DFT results

tetragonal Co3Fe2Mn (P4/mmm) by r2SCAN + SOC → μ_orb of Mn (spins ∥ c) 0.012 μB, μ_orb of Fe (spins ∥ c) 0.049 μB, orbital moment μ_L of Mn for spins parallel to the a axis 0.013 μB, orbital moment μ_L of Fe for spins parallel to the a axis 0.049 μB
rhombohedral Cl6MnZr (R-3) by r2SCAN + SOC → μ_orb of Mn (spins ∥ c) 0.004 μB, orbital moment μ_L of Mn for spins parallel to the a axis 0.004 μB
MnPd2 (Pnma) by r2SCAN + SOC → orbital magnetic moment of manganese with spins along the b axis 0.015 μB, orbital moment μ_L of Mn for spins parallel to the a axis 0.014 μB
tetragonal FeIr12Mn3 (P4/mmm) by r2SCAN + SOC → μ_orb of Fe (spins ∥ c) 0.102 μB, m_orb(Fe) for M ∥ [110] 0.103 μB
hexagonal AlMnPt (P6_3/mmc) by r2SCAN + SOC → μ_orb of Mn (spins ∥ c) 0.025 μB, μ_orb of Pt (spins ∥ c) 0.037 μB, μ_orb of Al (spins ∥ c) -0.002 μB, orbital moment μ_L of Mn for spins parallel to the a axis 0.004 μB, orbital moment μ_L of Pt for spins parallel to the a axis 0.033 μB, orbital moment μ_L of Al for spins parallel to the a axis -0.002 μB
tetragonal Co9FeTa2 (P4/mmm) by r2SCAN + SOC → μ_orb of Ta (spins ∥ c) -0.003 μB, μ_orb of Fe (spins ∥ c) 0.058 μB, orbital moment μ_L of Ta for spins parallel to the a axis -0.007 μB, orbital moment μ_L of Fe for spins parallel to the a axis 0.051 μB
monoclinic C3Fe2La2 (C2/m) by r2SCAN + SOC → m_orb(La) for M ∥ [−0.10 0 1] -0.004 μB, m_orb(Fe) for M ∥ [−0.10 0 1] 0.023 μB, m_orb(La) for M ∥ [1 0 0.71] 0.003 μB, m_orb(Fe) for M ∥ [1 0 0.71] 0.037 μB
tetragonal CrIrNi2 (P4/mmm) by r2SCAN + SOC → μ_orb of Ir (spins ∥ c) 0.121 μB, orbital moment μ_L of Cr for spins parallel to the a axis -0.004 μB, orbital moment μ_L of Ni for spins parallel to the a axis 0.018 μB, orbital moment μ_L of Ir for spins parallel to the a axis 0.124 μB
Rh2CrAl (Fm-3m) by r2SCAN + SOC → m_orb(Cr) for M ∥ [0.49 0.49 1] 0.024 μB, m_orb(Cr) for M ∥ [1 −1 0] 0.024 μB
orthorhombic FeGa2Pt5 (Cmmm) by r2SCAN + SOC → orbital magnetic moment of iron with spins along the b axis 0.028 μB, μ_orb of Fe (spins ∥ c) 0.039 μB
monoclinic Al3Fe2La3 (C2/m) by r2SCAN + SOC → m_orb(Fe) for M ∥ [0.07 0 1] 0.051 μB, m_orb(Fe) for M ∥ [2 0 −1] 0.042 μB
tetragonal CoCrP2Sr (I-4m2) by r2SCAN + SOC → μ_orb of Co (spins ∥ c) 0.037 μB, μ_orb of P (spins ∥ c) 0.001 μB, orbital moment μ_L of Co for spins parallel to the a axis 0.035 μB, orbital moment μ_L of P for spins parallel to the a axis 0.002 μB
orthorhombic CrGa5Ru6 (Cmmm) by r2SCAN + SOC → orbital magnetic moment of chromium with spins along the b axis -0.005 μB, μ_orb of Cr (spins ∥ c) -0.001 μB
tetragonal MnPt12Zn3 (P4/mmm) by r2SCAN + SOC → μ_orb of Mn (spins ∥ c) 0.025 μB, orbital moment μ_L of Mn for spins parallel to the a axis 0.030 μB
tetragonal MnPt9Ta2 (P4/mmm) by r2SCAN + SOC → orbital moment μ_L of Mn for spins parallel to the a axis 0.028 μB, μ_orb of Mn (spins ∥ c) 0.034 μB
monoclinic Br2ClCr (C2/m) by r2SCAN + SOC → m_orb(Cr) for M ∥ [0.16 0 1] 0.005 μB, m_orb(Br) for M ∥ [0.16 0 1] 0.005 μB, orbital magnetic moment of chromium with spins along the b axis 0.006 μB